Calculated properties

Crystal & Space group & Method & Volume per atom [Å³ per atom] \\
\hline
cubic Ge1 Rb4 S4 & P$\bar{4}$3m, No. 215 & PET-OMat-S (machine-learned potential) & 33.9 \\